First-principles data

PBEsol+D3(BJ) predicts that triclinic HgCd₃Zn₂S₄Se₂ (#1) (remark: doubtful: it includes the strain energy of another functional's geometry) has an energy of mixing from Cd3Hg3S4Se2 and Zn3Cd3S4Se2 in the P1 structure of -4.098 meV/atom.